First-principles data

| formula | symmetry | case | method | result |
|---|---|---|---|---|
| Ta4FeCo | I422 | - | PBEsol | lattice constant a 6.027 Å; lattice constant c 4.998 Å; density 15.34 g/cm³; mean distance to the nearest neighbour 2.553 Å |
| Sc₂GaP | Cmcm, #63 | (001) in-plane biaxial strain of +0.5% | r2SCAN | lattice constant a 3.877 Å; lattice constant b 21.14 Å; lattice constant c 3.823 Å; density 4.041 g/cm³; mean distance to the nearest neighbour 2.560 Å; shortest distance from Ga to its first shell of neighbours 2.517 Å |
| Pd₃Zn | I4/mmm, #139 | - | r2SCAN | lattice constant a 3.904 Å; lattice constant c 7.631 Å; density 10.98 g/cm³; mean distance to the nearest neighbour 2.729 Å |
| Mg3Zn5O8 | P3m1 | - | r2SCAN | lattice constant a 3.254 Å; lattice constant c 20.61 Å; density 4.638 g/cm³; mean distance to the nearest neighbour 1.970 Å |